First-principles data

At the r²SCAN level, TiNbZnIn in No. 47 shows an elastic stiffness constant C11 of 168 GPa, an elastic stiffness constant C12 of 106 GPa, an elastic stiffness constant C13 of 104 GPa, an elastic stiffness constant C22 of 169 GPa, an elastic stiffness constant C23 of 114 GPa and an elastic stiffness constant C33 of 178 GPa.